Simulation summary

We ran transition-state theory on rev-vdW-DF2//r²SCAN+rVV10 (no better than guessing on published processes) on the initial uptake of bis(cyclopentadienyl)ruthenium with no inhibitor on bare Ru(0001) versus amorphous Ta2O5 with 4.7 OH per nm² (precursor at 10 Pa) (remark: this method missed its lab check on sticking probabilities; first steps on ideal surfaces, not a film's selectivity; one patch of a glass that a learned potential made; the slab has a lower form; this approach missed its lab check on selectivity; uptake on Ru(0001) may be too high) and found that its log10 of the uptake rate ratio of Ru(0001) to Ta₂O₅ at 150 °C is 14.7, its log10 of the uptake rate ratio of Ru(0001) to Ta₂O₅ at 250 °C is 11.8 and its log10 of the uptake rate ratio of Ru(0001) to Ta₂O₅ at 350 °C is 9.9.